{"formula": "potassium hexahydro-closo-hexaborate", "sg": "Fm-3m", "xc": "r2SCAN shifted to the HSE06 gap", "refractive index at long wavelengths": 1.76, "electronic permittivity": 3.09, "refractive index at 589 nm": 1.79, "Abbe number": 32, "onset of direct absorption at 1 per μm [eV]": 6.02, "calculated onset above band gap [eV]": 0.00}
{"formula": "Hf2 Sc1 Si2", "sg": "P4/mbm", "xc": "r2SCAN meta-GGA", "field gradient Vzz (Sc) [×10²¹ V/m²]": 1.06, "field gradient's asymmetry (Sc)": 0.00, "quadrupole coupling size (Sc) [MHz]": 5.64, "highest NQR line (Sc) [MHz]": 1.21, "field gradient Vzz (Hf) [×10²¹ V/m²]": 9.54, "field gradient's asymmetry (Hf)": 0.30}
{"formula": "Cs2PdAt6", "sg": "Fm-3m", "xc": "r2SCAN+rVV10", "colour CIELAB (L*)": 37, "colour CIELAB (a*)": 26, "colour CIELAB (b*)": -20, "colour CIELAB (C*)": 33}
{"formula": "Ba3Al2Bi4", "sg": "C2/c", "xc": "r2SCAN+rVV10", "calculated least direct gap with spin-orbit coupling [eV]": 0.27}